TaMo5 [Cmmm], -1% isotropic strain within the (001) plane | EAM (force field) | mean atomic volume 15.8 Å3/atom
Pb2MnFeO6 [P4/mmm] | DFT (PBE) | net magnetic moment μ 0.65 μ_B/atom
BaSrZr2O6 [P4/mmm], -0.8% biaxial strain in the (110) plane | DFT (PBE) | strain along the (110) plane normal 0.553 %
PtPdNi2Ge4 [Pm] | DFT-LDA | formation enthalpy -0.45 eV atom⁻¹